r²SCAN gives monoclinic VBe2O3F3 (C2, #5) a static relative permittivity of 5.

r2SCAN+rVV10 predicts that rhombohedral Ti3AgS6 (R-3, #148) has a ħω_p (largest principal component) of 2.66 eV and a plasma frequency anisotropy (ωp,max − ωp,min) of 1.40 eV.